Computed values

| crystal | symmetry | system | theory | remark | result |
|---|---|---|---|---|---|
| gaseous Ti(OH)⁺ | - | triplet, cation of: hydroxotitanium | ωB97X-D3(BJ) | - | harmonic vibrational wavenumber (mode 1 of 4, in increasing order) 42 cm^-1; harmonic vibrational wavenumber (mode 2 of 4, in increasing order) 172 cm^-1; harmonic vibrational wavenumber (mode 3 of 4, in increasing order) 824 cm^-1; harmonic vibrational wavenumber (mode 4 of 4, in increasing order) 3935 cm^-1 |
| alpha-cristobalite SiO₂ (101) surface carrying 4.9 × 10¹⁴ single silanols/cm² | - | band of the Si-O stretch of OH bonded to Si (mixed with the motion of the slab's own bonds; the lower in wavenumber of 2 such; one mode per cell) at the reacting site after the step O-H* + HfCl4 → O-HfCl3* + HCl, cell area 1.6 nm² | rev-vdW-DF2 | such values missed their lab check in r2SCAN+rVV10; the product may have lower forms | harmonic wavenumber 903 cm^-1 |
| diamond cubic Si | Fd-3m | Te on Si's site next to interstitial Cl, charge +1, C1 but nearly Cs symmetry, local vibrational mode: the only one, mainly a stretch of Si-Cl | RPBE at r²SCAN's lattice | may depend on the cell's size and k-points | harmonic wavenumber 527 cm^-1 |
| cubic Y₂O₃ | - | yttrium-site germanium paired with oxygen-site nitrogen (Ge_Y–N_O), charge +4, C1 symmetry, local vibrational mode: the highest of 4 found about its light atoms | r²SCAN | its lab check passed, but had no case like this | harmonic wavenumber 924 cm^-1; harmonic LVM frequency (defect nitrogen as ¹⁵N instead of ¹⁴N) 905 cm^-1 |
| NH₂/NH-terminated β-Si₃N₄(0001) (6.0 NH₂ nm⁻², 6.0 NH nm⁻²) | - | band of the antisymmetric C-H stretch of CH3 bonded to N (the 3rd highest in wavenumber of 3 such; 4 modes per cell) at the reacting site after the step N-H* + HfCp(NMe2)3 → N-Hf(C5H5)(NMe2)2* + HNMe2, cell area 1.5 nm² | GGA-PBEsol | such values missed their lab check in r2SCAN+rVV10; the product may have lower forms | intensity-weighted centroid of the harmonic frequencies 2889 cm^-1 |
| bixbyite In2O3 | Ia-3 | C on O's site next to C on O's site, charge +4, C1 symmetry, local vibrational mode: the highest of 6 found about its light atoms, shared by the defect's C and C | HSE06 at r²SCAN's lattice | its lab check passed, but had no case like this; further local modes may be missing | harmonic wavenumber 1433 cm^-1 |
| gaseous GaFBr⁺ | - | singlet, cation of: bromofluorogallium | ωB97X-D3(BJ) | - | harmonic vibrational wavenumber (mode 1 of 4, in increasing order) 134 cm^-1; harmonic vibrational wavenumber (mode 2 of 4, in increasing order) 135 cm^-1; harmonic vibrational wavenumber (mode 3 of 4, in increasing order) 365 cm^-1; harmonic vibrational wavenumber (mode 4 of 4, in increasing order) 837 cm^-1 |
| 4H-SiC | - | carbon-site boron paired with carbon-site fluorine (B_C–F_C), 4H polytype, charge +2, Cs symmetry, local vibrational mode: the highest of 2, mainly a stretch of Si-B | HSE06 at r²SCAN's lattice | may lie within the host's longitudinal optical band | harmonic wavenumber 997 cm^-1 |
| monoclinic HfZrO₄ | Pc | missing hafnium atom paired with an interstitial hydrogen atom (V_Hf–Hᵢ), polar orthorhombic phase, Hf and Zr in alternate (001) planes, charge -3, C1 symmetry, local vibrational mode: the 2nd highest of 2, a bend or wag of H across its bond to O | PBEsol at r²SCAN's lattice | - | harmonic wavenumber 811 cm^-1 |
| gaseous PbBr3 | - | name: lead tribromide | ωB97X-D3(BJ) | - | harmonic vibrational wavenumber (mode 1 of 6, in increasing order) 50 cm^-1; harmonic vibrational wavenumber (mode 2 of 6, in increasing order) 51 cm^-1; harmonic vibrational wavenumber (mode 3 of 6, in increasing order) 61 cm^-1; harmonic vibrational wavenumber (mode 4 of 6, in increasing order) 208 cm^-1; harmonic vibrational wavenumber (mode 5 of 6, in increasing order) 230 cm^-1; harmonic vibrational wavenumber (mode 6 of 6, in increasing order) 230 cm^-1 |
| clean monoclinic HfO₂(-111) surface | - | band of the rock of CH3 bonded to N (mixed with the antisymmetric N-C stretch of CH3 bonded to N; skeletal bend at Hf bonded to N and six O; the 3rd highest in wavenumber of 3 such; one mode per cell) at the reacting site after the step SiMe3(NMe2) → SiMe3* + NMe2*, cell area 1.3 nm² | r²SCAN+rVV10 | such values missed their lab check in r2SCAN+rVV10; the product may have lower forms | harmonic wavenumber 1041 cm^-1; ν̃_harm with H replaced by ²H 819 cm^-1 |
| wurtzite AlN | - | interstitial hydrogen atom paired with an interstitial hydrogen atom (Hᵢ–Hᵢ), charge 0, C3v symmetry, local vibrational mode: the 3rd highest of 3, mainly a rattling of the whole H2 molecule | RPBE at r²SCAN's lattice | - | harmonic wavenumber 956 cm^-1 |
| Ru(0001) (clean) | - | band of the in-plane vibration of H bonded to three Ru (2 modes per cell) at the reacting site before the step Br* + H* → HBr (earlier: HBr dissociates at a bond to H), cell area 1.0 nm² | GGA-PBEsol | such values missed their lab check in r2SCAN+rVV10 | intensity-weighted centroid of the harmonic frequencies 821 cm^-1 |
| hexagonal GaN | - | gallium-site aluminum paired with interstitial nitrogen (Al_Ga–Nᵢ), charge -1, C1 symmetry, local vibrational mode: the highest of 8 | HSE06 at r²SCAN's lattice | - | harmonic wavenumber 1117 cm^-1 |
| a-Ta₂O₅ (4.7 OH/nm²) | - | band of the bend of OH bonded to Ta (mixed with the Ta-O stretch of OH bonded to Ta; the 3rd highest in wavenumber of 3 such; one mode per cell), cell area 1.3 nm² | GGA-PBEsol | such values missed their lab check in r2SCAN+rVV10; one small patch, and a learned potential made the glass; less sure, as it couples to atoms that were held | harmonic wavenumber 501 cm^-1 |
| gaseous POBr | - | name: bromooxophosphorus | ωB97X-D3(BJ) | - | harmonic vibrational wavenumber (mode 1 of 3, in increasing order) 266 cm^-1; harmonic vibrational wavenumber (mode 2 of 3, in increasing order) 437 cm^-1; harmonic vibrational wavenumber (mode 3 of 3, in increasing order) 1330 cm^-1 |
| (2×1)-reconstructed Si₀.₅Ge₀.₅(100) surface with each dimer atom capped by a single H | - | band of the Si-H stretch of SiH bonded to three Ge (mixed with the Si-H stretch of SiH bonded to two Ge and Si; one mode per cell), cell area 1.2 nm² | rev-vdW-DF2 | one random arrangement of the alloy | harmonic wavenumber 2081 cm^-1 |
| (110)-oriented germanium with hydrogen surface termination outside the reaction site | - | band of the antisymmetric Ge-H stretch of GeH3 bonded to Ge (2 modes per cell) at the reacting site before the step GeH3* → GeH* + H2(g) (at two bonded surface atoms (Ge-GeH3 and Ge-H)), cell area 1.4 nm² | GGA-PBEsol | - | intensity-weighted centroid of the harmonic frequencies 2084 cm^-1 |
| gaseous SO2F⁺ | - | singlet, cation of: fluorodioxosulfur | ωB97X-D3(BJ) | - | harmonic vibrational wavenumber (mode 1 of 6, in increasing order) 449 cm^-1; harmonic vibrational wavenumber (mode 2 of 6, in increasing order) 473 cm^-1; harmonic vibrational wavenumber (mode 3 of 6, in increasing order) 482 cm^-1; harmonic vibrational wavenumber (mode 4 of 6, in increasing order) 972 cm^-1; harmonic vibrational wavenumber (mode 5 of 6, in increasing order) 1315 cm^-1; harmonic vibrational wavenumber (mode 6 of 6, in increasing order) 1621 cm^-1 |
| gaseous HfOCl | - | name: chlorooxohafnium | ωB97X-D3(BJ) | - | harmonic vibrational wavenumber (mode 1 of 3, in increasing order) 162 cm^-1; harmonic vibrational wavenumber (mode 2 of 3, in increasing order) 376 cm^-1; harmonic vibrational wavenumber (mode 3 of 3, in increasing order) 975 cm^-1 |
| gaseous CrCl2 | - | name: chromium dichloride | ωB97X-D3(BJ) | - | harmonic vibrational wavenumber (mode 1 of 3, in increasing order) 59 cm^-1; harmonic vibrational wavenumber (mode 2 of 3, in increasing order) 365 cm^-1; harmonic vibrational wavenumber (mode 3 of 3, in increasing order) 488 cm^-1 |
| hydroxylated α-Al2O3(0001), with 15.3 bridging OH per nm² | - | gain peak (mostly the symmetric C-H stretch of CH3 bonded to Si) in the infrared difference spectrum (after less before, reacting groups only, field normal to the surface, 20 cm-1 line width) of the step O-H* + SiMe3(NMe2) → O-SiMe3* + HNMe2, 1.4 nm² cell | r²SCAN+rVV10 | such values missed their lab check in r2SCAN+rVV10; the product may have lower forms | harmonic wavenumber 3007 cm^-1 |
| Mo(110) (clean) | - | band of the C-C stretch of CH3 bonded to C (mixed with the rock of CH3 bonded to C; skeletal bend at S bonded to C and three Mo; one mode per cell) at the reacting site after the step EtSH → SEt* + H* (EtSH dissociates at a bond to H), cell area 1.1 nm² | rev-vdW-DF2 | such values missed their lab check in r2SCAN+rVV10; the product may have lower forms | harmonic wavenumber 1031 cm^-1 |
| gaseous CoO2 | - | name: cobalt dioxide | ωB97X-D3(BJ) | a ground state's spin is unsure | harmonic vibrational wavenumber (mode 1 of 4, in increasing order) 95 cm^-1; harmonic vibrational wavenumber (mode 2 of 4, in increasing order) 118 cm^-1; harmonic vibrational wavenumber (mode 3 of 4, in increasing order) 611 cm^-1; harmonic vibrational wavenumber (mode 4 of 4, in increasing order) 809 cm^-1 |
| InGaZnO4 | P2/m | interstitial H next to interstitial O, Ga and Zn ordered in rows, charge +1, C1 symmetry, local vibrational mode: the 3rd highest of 4, shared by the defect's O and H | PBEsol at r²SCAN's lattice | its lab check passed, but had no case like this | harmonic wavenumber 963 cm^-1 |
| gaseous CCl2Br | - | name: bromodichloromethyl radical | ωB97X-D3(BJ) | - | harmonic vibrational wavenumber (mode 1 of 6, in increasing order) 227 cm^-1; harmonic vibrational wavenumber (mode 2 of 6, in increasing order) 239 cm^-1; harmonic vibrational wavenumber (mode 3 of 6, in increasing order) 276 cm^-1; harmonic vibrational wavenumber (mode 4 of 6, in increasing order) 447 cm^-1; harmonic vibrational wavenumber (mode 5 of 6, in increasing order) 895 cm^-1; harmonic vibrational wavenumber (mode 6 of 6, in increasing order) 948 cm^-1 |
| gaseous AlH2⁺ | - | singlet, cation of: aluminium dihydride | ωB97X-D3(BJ) | - | harmonic vibrational wavenumber (mode 1 of 4, in increasing order) 568 cm^-1; harmonic vibrational wavenumber (mode 2 of 4, in increasing order) 568 cm^-1; harmonic vibrational wavenumber (mode 3 of 4, in increasing order) 2061 cm^-1; harmonic vibrational wavenumber (mode 4 of 4, in increasing order) 2145 cm^-1 |
| β-Ga₂O₃ | - | interstitial carbon atom (Cᵢ), charge 0, at a 3-fold site of O, C1 symmetry, local vibrational mode: the highest of 2, mainly a stretch of O-C | HSE06 at r²SCAN's lattice | its lab check passed, but had no case like this | harmonic wavenumber 1611 cm^-1 |